Computed values

[rVV10] monoclinic NaVOCl4 [C2, monoclinic]: average nearest-neighbor distance at the 2-coordinate V site = 1.935 Å